Within DD-PBE0 on HSE06 geometries, a Cr atom occupying a Si lattice site in low quartz (silica) (charge +1, spin 1/2, about C2 symmetry, nucleus: O with 2 Si at 1.60 to 1.63 Å, 3.5 Å from the atom with the most spin, mean of 2 alike) is found to have an isotropic ¹⁷O hyperfine coupling a of -0.95 MHz, an axial ¹⁷O hyperfine coupling b (A∥ = a + 2b) of -0.42 MHz, a quadrupole coupling eQVzz/h of ¹⁷O of -5.56 MHz and a net spin on the atom (in its Voronoi cell) of 0.001 electrons.

Within r2SCAN on HSE06 geometries, Ru on Hf's site in monoclinic HfO2 [P21/c] (charge +2, spin 1, about C1 symmetry, nucleus: O with 1 Ru at 1.98 Å and 2 Hf at 2.11 Å, 1.98 Å from the atom with the most spin) (remark: in a test radical the isotropic part was over 25% off the all-electron value) is found to have an isotropic ¹⁷O hyperfine coupling a of -6.14 MHz and an axial ¹⁷O hyperfine coupling b (A∥ = a + 2b) of -4.34 MHz.